La2Fe4AsPN2 (Amm2) (spins ferromagnetic) was studied in PBEsol, where its a-axis length equals 6.766 Å, its unit cell dimension b equals 3.782 Å, its unit-cell parameter c equals 10.57 Å, its theoretical density equals 7.800 g cm⁻³ and its average nearest-neighbour interatomic distance equals 2.051 Å.
trigonal TeAs₂ (P3̄m1, trigonal) (uniaxial strain ∥ [11̄00]: +0.75%) was studied in r2SCAN+D3(BJ), where its a-axis length equals 3.937 Å, its unit-cell parameter c equals 16.66 Å, its theoretical density equals 6.210 g cm⁻³, its average nearest-neighbour interatomic distance equals 2.713 Å, its minimum first-shell coordination distance d_min of As equals 2.575 Å and its maximum first-shell As–neighbour separation r_max equals 2.959 Å.